{"compound": "La2YAlO6", "space_group": "No. 148", "system": "lutetium atom occupying an yttrium lattice site (Lu_Y), sublattice concentration 1/4", "method": "r2SCAN meta-GGA", "substitution energy [eV]": -0.16}
{"compound": "ordered Mg0.5Zn0.5S0.625Te0.375", "space_group": "No. 156", "system": "bismuth atom occupying a tellurium lattice site (Bi_Te) (site 3 of 3), sublattice concentration 1/9", "method": "r2SCAN meta-GGA", "substitution energy [eV]": 2.42}
{"compound": "Ta2Te3", "system": "sulfur atom occupying a tellurium lattice site (S_Te) (site 2 of 3) in a sheet, sublattice concentration 1/18", "method": "r2SCAN meta-GGA", "substitution energy [eV]": -1.10}
{"compound": "Sc4RuZnGa2", "space_group": "No. 166", "system": "iridium atom occupying a ruthenium lattice site (Ir_Ru), sublattice concentration 1/4", "method": "HSE06 hybrid DFT", "substitution energy [eV]": -0.72}
{"compound": "ScPtGe", "space_group": "Pnma", "system": "Zn substituting for Pt, 1 in 8", "method": "BEEF-vdW", "remark": "doubtful: it includes the strain energy of another functional's geometry", "substitution energy [eV]": 1.61}
{"compound": "CdSiN2", "space_group": "No. 33", "system": "carbon atom occupying a nitrogen lattice site (C_N) (site 2 of 2), sublattice concentration 1/16", "method": "vdW-DF2", "remark": "doubtful: it includes the strain energy of another functional's geometry", "substitution energy [eV]": 3.07}
{"compound": "ordered ZrPtGa0.5Al0.5", "space_group": "No. 187", "system": "silicon atom occupying a gallium lattice site (Si_Ga), sublattice concentration 1/6", "method": "r2SCAN meta-GGA", "substitution energy [eV]": -0.10}
{"compound": "Sr6PtBi2", "space_group": "P-62m", "system": "K substituting for Sr (11-fold site), 1 in 18", "method": "r2SCAN meta-GGA", "substitution energy [eV]": 0.48}
{"compound": "MgAg6Al", "space_group": "No. 123", "system": "mercury atom occupying an aluminum lattice site (Hg_Al), sublattice concentration 1/4", "method": "r2SCAN meta-GGA", "substitution energy [eV]": 0.24}
{"compound": "Ag3Al5", "space_group": "P4mm", "system": "Pb substituting for Al (site 5 of 5), 1 in 20", "method": "SOGGA", "substitution energy [eV]": 1.32}
{"compound": "B7P2As3Sb2", "space_group": "No. 160", "system": "carbon atom occupying a boron lattice site (C_B) (next to 1 As and 3 P), sublattice concentration 1/28", "method": "HSE06 hybrid DFT", "remark": "doubtful: it includes the strain energy of another functional's geometry", "substitution energy [eV]": 3.31}
{"compound": "Nb2Mn3Pt", "space_group": "No. 166", "system": "zinc atom occupying a platinum lattice site (Zn_Pt), sublattice concentration 1/4", "method": "r2SCAN+SOC", "remark": "doubtful: it includes the strain energy of another functional's geometry", "substitution energy [eV]": 1.00}
{"compound": "ordered W0.75Mo0.25S0.75Te1.25", "space_group": "No. 1", "system": "chlorine atom occupying a sulfur lattice site (Cl_S) (site 3 of 3), sublattice concentration 1/6", "method": "HSE06 hybrid DFT", "remark": "doubtful: it includes the strain energy of another functional's geometry", "substitution energy [eV]": 1.38}
{"compound": "cubic sodium tetraselenophosphate", "system": "sulfur atom occupying a selenium lattice site (S_Se), sublattice concentration 1/16", "method": "SevenNet-l3i5 (machine-learned potential)", "substitution energy [eV]": -0.25}
{"compound": "MgScTaO5", "space_group": "No. 38", "system": "fluorine atom occupying an oxygen lattice site (F_O) (site 2 of 6), sublattice concentration 1/30", "method": "SevenNet-l3i5+D3(BJ) (machine-learned potential)", "substitution energy [eV]": 0.80}
{"compound": "Sr2CaPt7Si2", "space_group": "No. 12", "system": "barium atom occupying a strontium lattice site (Ba_Sr), sublattice concentration 1/6", "method": "DFT-LDA", "remark": "doubtful: it includes the strain energy of another functional's geometry", "substitution energy [eV]": 0.37}